{"formula": "subsurface interstitial Cl under the Si-terminated NbSi2(10-12) surface", "case": "1.0 Cl atoms/nm², most stable site 2.15 to 4.3 Å deep", "xc": "rev-vdW-DF2", "remark": "this method missed its lab check on pure metals; metastable, as a structure with a displaced host atom lies over 1 eV lower; reference state: a host atom moved far off its site", "ΔE relative to on-surface Cl [eV]": 7.33}